Q: What does r2SCAN on HSE06 geometries give for the complex formed by a zinc substitutional on aluminum and a copper interstitial defect in corundum (alumina) (charge +1, spin 1/2, about C1 symmetry, nucleus: O with 3 Al at 1.85 to 2.03 Å, 1 Cu at 1.96 Å and 1 Zn at 2.13 Å, 1.96 Å from the atom with the most spin) (remark: the sign means little, as η is near 1)?
A: The ¹⁷O NQCC is -1.98 MHz.

Q: What does r2SCAN on HSE06 geometries give for the complex formed by an aluminum substitutional on hafnium and a nitrogen substitutional on oxygen in o-hafnium oxide in Pca2_1 (charge +3, spin 1/2, on the O site with 3 Hf at a mean 2.10 Å, about C1 symmetry, nucleus: O with 1 Al at 1.89 Å and 3 Hf at 2.15 to 2.26 Å, 2.59 Å from the atom with the most spin) (remark: the electron may be partly the host's own)?
A: The ¹⁷O NQCC is -1.95 MHz and the N↑ − N↓ in the atom's Voronoi cell is 0.012 electrons.

Q: What does r2SCAN on HSE06 geometries give for an yttrium substitutional on zirconium in ordered Hf0.5Zr0.5O2 in Pc (polar orthorhombic phase, Hf and Zr in alternate (001) planes, charge +1, spin 1, about C1 symmetry, nucleus: O with 2 Hf at 2.11 to 2.15 Å, 1 O at 2.34 Å and 1 Y at 2.39 Å, 2.95 Å from the atom with the most spin) (remark: a lower, rearranged state exists)?
A: The ¹⁷O NQCC is -8.93 MHz and the N↑ − N↓ in the atom's Voronoi cell is 0.547 electrons.